DFT results

We ran PET-OMATPES scaled to r2SCAN, in a cluster expansion on structures that the potential relaxed and DFT didn't on Co2Ni2Zn in I4/mmm (pair: Co Ni) and found that its order–disorder T<sub>c</sub> (MLIP cluster expansion, rescaled to DFT) is 1180 K, its fractional antisite occupancy at 1000 K from a cluster expansion fitted to a machine-learning interatomic potential and scaled to DFT is 16.2 % and its DFT-scaled ordering energy (ML potential cluster expansion) is 54 meV atom⁻¹.